DFT results

Within r2SCAN meta-GGA, Ba2Ag2ZnO2Se2 (Cmce) is found to have a n(O 2p) per atom summed over filled states of 5.3, a centroid of the occupied O 2p PDOS (E_VBM = 0) of -2.37 eV, a n(Se 4p) per atom summed over filled states of 5.1 and a centroid of the occupied Se 4p PDOS (E_VBM = 0) of -2.28 eV. Ba3InCl3F6 (P63/m) was studied in r2SCAN meta-GGA, where its n(Ba 5p) per atom summed over filled states equals 6.0, its centroid of the occupied Ba 5p PDOS (E_VBM = 0) equals -9.90 eV, its n(In 5s) per atom summed over filled states equals 0.5, its centroid of the occupied In 5s PDOS (E_VBM = 0) equals -5.44 eV, its n(In 5p) per atom summed over filled states equals 0.6 and its centroid of the occupied In 5p PDOS (E_VBM = 0) equals -3.92 eV. Within r2SCAN+U+rVV10, NH4Fe(HCO2)Cl2 (C2/c) is found to have a n(C 2p) per atom summed over filled states of 1.9, a centroid of the occupied C 2p PDOS (E_VBM = 0) of -7.34 eV, a n(O 2p) per atom summed over filled states of 4.8, a centroid of the occupied O 2p PDOS (E_VBM = 0) of -4.86 eV, a n(Cl 3p) per atom summed over filled states of 5.7 and a centroid of the occupied Cl 3p PDOS (E_VBM = 0) of -2.63 eV. Within r2SCAN meta-GGA, Sr2VN3 (Cmce) is found to have a n(V 3d) per atom summed over filled states of 3.2, a centroid of the occupied V 3d PDOS (E_VBM = 0) of -2.74 eV, a n(N 2p) per atom summed over filled states of 4.4 and a centroid of the occupied N 2p PDOS (E_VBM = 0) of -1.91 eV. Within r2SCAN meta-GGA, WRuIr2 (Ama2) is found to have a n(W 5d) per atom summed over filled states of 4.8, an EF-referenced center of mass of the occupied W 5d partial DOS of -3.64 eV, a n(Ru 4d) per atom summed over filled states of 7.2, an EF-referenced center of mass of the occupied Ru 4d partial DOS of -3.14 eV, a n(Ir 5d) per atom summed over filled states of 7.8 and an EF-referenced center of mass of the occupied Ir 5d partial DOS of -4.00 eV. KMg4As3 (R-3m) was studied in r2SCAN+rVV10, where its n(K 3p) per atom summed over filled states equals 6.0, its centroid of the occupied K 3p PDOS (E_VBM = 0) equals -13.72 eV, its n(As 4s) per atom summed over filled states equals 1.8, its centroid of the occupied As 4s PDOS (E_VBM = 0) equals -9.99 eV, its n(As 4p) per atom summed over filled states equals 5.0 and its centroid of the occupied As 4p PDOS (E_VBM = 0) equals -1.83 eV. Ru4InSb12 (Im-3) was studied in r2SCAN meta-GGA, where its n(Ru 4d) per atom summed over filled states equals 7.6, its EF-referenced center of mass of the occupied Ru 4d partial DOS equals -1.70 eV, its n(In 5s) per atom summed over filled states equals 1.8, its EF-referenced center of mass of the occupied In 5s partial DOS equals -3.54 eV, its n(In 5p) per atom summed over filled states equals 1.2 and its n(Sb 5s) per atom summed over filled states equals 1.7. Within r2SCAN meta-GGA, Tm2Ni21B6 (Fm-3m) is found to have a n(Tm 5d) per atom summed over filled states of 2.5, an EF-referenced center of mass of the occupied Tm 5d partial DOS of -3.12 eV, a n(Ni 3d) per atom summed over filled states of 8.8, an EF-referenced center of mass of the occupied Ni 3d partial DOS of -2.10 eV, a n(B 2p) per atom summed over filled states of 2.8 and an EF-referenced center of mass of the occupied B 2p partial DOS of -4.75 eV. Ti4CoN2 (Cmcm) was studied in r2SCAN meta-GGA, where its n(Ti 3d) per atom summed over filled states equals 2.7, its EF-referenced center of mass of the occupied Ti 3d partial DOS equals -2.49 eV, its n(Co 3d) per atom summed over filled states equals 7.8, its EF-referenced center of mass of the occupied Co 3d partial DOS equals -2.30 eV, its n(N 2p) per atom summed over filled states equals 4.2 and its EF-referenced center of mass of the occupied N 2p partial DOS equals -5.21 eV. Within r2SCAN+rVV10, InGe2SbTe5 (P3m1) is found to have a n(Sb 5s) per atom summed over filled states of 1.9, an EF-referenced center of mass of the occupied Sb 5s partial DOS of -9.41 eV, a n(Sb 5p) per atom summed over filled states of 2.8, a n(Te 5s) per atom summed over filled states of 1.8, an EF-referenced center of mass of the occupied Te 5s partial DOS of -11.51 eV and a n(Te 5p) per atom summed over filled states of 4.2. Sb2TeI (R-3m) was studied in r2SCAN+rVV10, where its n(Sb 5s) per atom summed over filled states equals 1.9, its centroid of the occupied Sb 5s PDOS (E_VBM = 0) equals -9.10 eV, its n(Sb 5p) per atom summed over filled states equals 2.9, its n(Te 5s) per atom summed over filled states equals 1.9, its centroid of the occupied Te 5s PDOS (E_VBM = 0) equals -11.81 eV and its n(Te 5p) per atom summed over filled states equals 4.2. Within r2SCAN meta-GGA, Cd2Ti3O8 (C2/m) is found to have a n(Cd 4d) per atom summed over filled states of 9.9, a centroid of the occupied Cd 4d PDOS (E_VBM = 0) of -6.21 eV, a n(Ti 3d) per atom summed over filled states of 1.9, a centroid of the occupied Ti 3d PDOS (E_VBM = 0) of -3.07 eV, a n(O 2p) per atom summed over filled states of 5.0 and a centroid of the occupied O 2p PDOS (E_VBM = 0) of -2.25 eV. Within r2SCAN meta-GGA, LaCu2Zn (Pnma) is found to have a n(La 5d) per atom summed over filled states of 2.7, an EF-referenced center of mass of the occupied La 5d partial DOS of -2.35 eV, a n(La 4f) per atom summed over filled states of 0.2, an EF-referenced center of mass of the occupied La 4f partial DOS of -1.68 eV, a n(Cu 3d) per atom summed over filled states of 9.7 and an EF-referenced center of mass of the occupied Cu 3d partial DOS of -3.17 eV. Pd9Al2Sn (P4/mmm) was studied in r2SCAN meta-GGA, where its n(Pd 4d) per atom summed over filled states equals 9.3, its EF-referenced center of mass of the occupied Pd 4d partial DOS equals -2.78 eV, its n(Al 3p) per atom summed over filled states equals 1.9, its EF-referenced center of mass of the occupied Al 3p partial DOS equals -3.89 eV, its n(Sn 5s) per atom summed over filled states equals 1.4 and its EF-referenced center of mass of the occupied Sn 5s partial DOS equals -7.53 eV. C22H20CoN6O10 (P-1) was studied in r2SCAN+rVV10, where its n(Co 3d) per atom summed over filled states equals 7.2, its centroid of the occupied Co 3d PDOS (E_VBM = 0) equals -1.85 eV, its n(C 2p) per atom summed over filled states equals 2.5, its centroid of the occupied C 2p PDOS (E_VBM = 0) equals -6.09 eV, its n(O 2p) per atom summed over filled states equals 4.7 and its centroid of the occupied O 2p PDOS (E_VBM = 0) equals -5.08 eV. InGa7O12 (P-1) was studied in r2SCAN meta-GGA, where its n(In 5s) per atom summed over filled states equals 0.5, its centroid of the occupied In 5s PDOS (E_VBM = 0) equals -4.77 eV, its n(In 5p) per atom summed over filled states equals 0.7, its centroid of the occupied In 5p PDOS (E_VBM = 0) equals -3.04 eV, its n(Ga 4s) per atom summed over filled states equals 0.5 and its centroid of the occupied Ga 4s PDOS (E_VBM = 0) equals -5.60 eV.